Simulation summary

* Tl2Ag2ICl3 (space group Fmm2): HSE06 hybrid DFT computed least direct gap 2.43 eV